DFT results

[DFT-r2SCAN] Yb-doped m-HfO₂ (P21/c), 6.25 cat% Yb, with 1.56% compensating O vacancies, stress-free, Hf₃₀Yb₂O₆₃ SQS supercell, one configuration (remark: not checked against measurements): mean electronic dielectric constant = 4.49